According to RPBE, the Σ5 (110)/(7-10)[001] asymmetric tilt grain boundary in fcc Ir (remark: the same calculation in r2SCAN missed its lab check) has a grain boundary energy of 1.673 J/m².

At the RPBE level, the asymmetric 45.0° grain boundary (4 -4 1)/(-1 -14 10) (Σ99) in bcc Mo (remark: not checked against measurements) shows a grain boundary energy of 1.99 J/m².

According to GGA-PBEsol, the Σ31 (7-32)[11-2] symmetric tilt grain boundary in bcc Ta (remark: the same calculation in r2SCAN missed its lab check) has a grain boundary energy of 1.304 J/m².

According to GGA-PBEsol, the (32-52) twin boundary in A3 Ru (remark: the same calculation in r2SCAN missed its lab check) has a grain boundary energy of 2.175 J/m².

At the r²SCAN level, the Σ7 (321)[-111] symmetric tilt grain boundary in CsCl-type RhAl (remark: not checked against measurements) shows a grain boundary energy of 1.341 J/m² and an excess volume per area of 0.37 Å.

According to GGA-PBEsol, the Σ37 (610)[001] symmetric tilt grain boundary in fcc Ag (remark: the same calculation in r2SCAN missed its lab check) has a grain boundary energy of 0.631 J/m².

At the r²SCAN level, the Σ11 (441)/(-2-25)[1-10] asymmetric tilt grain boundary in fcc Cu (remark: this method missed its lab check; a lower structure may exist; may depend on the cell's size) shows a grain boundary energy of 0.736 J/m² and an excess volume per area of 0.14 Å.

According to RPBE, fcc rhodium bicrystal with a Σ3 [1-10] asymmetric tilt boundary joining (441) and (225) planes (remark: the same calculation in r2SCAN missed its lab check) has a grain boundary energy of 0.649 J/m².

At the HSE level, the Σ77 (645)[11-2] symmetric tilt grain boundary in diamond-cubic Si (remark: not checked against measurements; may depend on the cell's size) shows a grain boundary energy of 0.834 J/m².

According to GGA-PBEsol, the Σ41 (443)[1-10] symmetric tilt grain boundary in bcc W (remark: the same calculation in r2SCAN missed its lab check) has a grain boundary energy of 2.650 J/m².

According to r²SCAN, the Σ37 (743)[-111] symmetric tilt grain boundary in CsCl-type IrAl (remark: not checked against measurements; may depend on the cell's size) has a grain boundary energy of 1.193 J/m² and an excess volume per area of 0.30 Å.

At the r²SCAN level, the asymmetric 35.4° grain boundary (1 -4 1)/(-11 -4 5) (Σ27) in CsCl-type NiAl (remark: not checked against measurements) shows a grain boundary energy of 1.37 J/m².